DFT results

| compound | symmetry | case | functional | remark | result |
|---|---|---|---|---|---|
| cubic perovskite SrTiO3 | - | -2% uniaxial strain along [001] | PET-OMAD-S (machine-learned potential) | - | strain energy per atom 4.542 meV/atom; uniaxial stress (+ tensile, − compressive) -6.339 GPa |
| In4TeSe2S | R3m, no. 160 | -0.75% biaxial strain in the (0001) plane | MACE-MPA-0+D3(BJ) (machine-learned potential) | - | strain energy per atom 0.755 meV/atom; ⟨σ∥⟩ (tension positive) -0.542 GPa |
| HfZr2N3 | I4/mmm | -1.6% uniaxial strain along [001] | SevenNet-0 (machine-learned potential) | - | strain energy per atom 3.864 meV/atom; uniaxial stress (+ tensile, − compressive) -6.539 GPa |
| InGaO3 | R-3, no. 148 | +1.2% biaxial strain in the (0001) plane | PET-OMAD-S+D3(BJ) (machine-learned potential) | - | strain energy per atom 3.811 meV/atom; ⟨σ∥⟩ (tension positive) 4.460 GPa |
| Ga3Al5N3As5 | Cm, no. 8 | +1% biaxial strain in the (100) plane | PBEsol | - | strain energy per atom 1.566 meV/atom; ⟨σ∥⟩ (tension positive) 1.391 GPa |
| Al4P3As | Amm2 | -2.4% biaxial strain in the (001) plane | LDA | - | strain energy per atom 9.908 meV/atom; ⟨σ∥⟩ (tension positive) -3.226 GPa |
| TiO2-II | Pbcn | -0.8% uniaxial strain along [001] | Buckingham (force field) | - | strain energy per atom 0.552 meV/atom; uniaxial stress (+ tensile, − compressive) -2.195 GPa |
| willemite-II Si3N4 | I-43d | +1% biaxial strain in the (001) plane | GFN1-xTB (tight binding) | - | strain energy per atom 1.944 meV/atom; ⟨σ∥⟩ (tension positive) 2.978 GPa |
| Pb3Ti2SnO9 | Cm, no. 8 | +1.5% biaxial strain in the (001) plane, other dimensions held | MACE-MPA-0 (machine-learned potential) | - | strain energy per atom 3.928 meV/atom; ⟨σ∥⟩ (tension positive) 2.720 GPa |
| GeSe | - | sheet, -2% biaxial strain in its plane | PBEsol | - | strain energy per atom 8.360 meV/atom; average in-plane stress (tensile positive) -1.767 N/m |
| 2H-AgCoO2 | P63/mmc, no. 194 | +2.25% biaxial strain in the (0001) plane, other dimensions held | PBE+U | - | strain energy per atom 10.93 meV/atom; ⟨σ∥⟩ (tension positive) 7.253 GPa |
| tetradymite-type Sb2SeTe2 | R-3m, no. 166 | +1.6% biaxial strain in the (0001) plane | PET-OMat-S+D3(BJ) (machine-learned potential) | - | strain energy per atom 0.416 meV/atom; ⟨σ∥⟩ (tension positive) 0.198 GPa |
| SiGe | P-3m1 | +3% biaxial strain in the (0001) plane | LAK | - | strain energy per atom 24.83 meV/atom; ⟨σ∥⟩ (tension positive) 5.647 GPa |
| HfZrV2Si2Ge2 | Pmm2 | -2.25% uniaxial strain along [001], other dimensions held | PBEsol | doubtful | strain energy per atom 3.928 meV/atom |
| ordered Cd0.5Zn0.5Te | P-4m2, no. 115 | -1.5% uniaxial strain along [100] | MACE-MPA-0 (machine-learned potential) | - | strain energy per atom 1.036 meV/atom; uniaxial stress (+ tensile, − compressive) -0.669 GPa |
| HfMoN2 | P-6m2 | -1% uniaxial strain along [1-100] | MACE-MPA-0 (machine-learned potential) | - | strain energy per atom 1.155 meV/atom; uniaxial stress (+ tensile, − compressive) -3.413 GPa |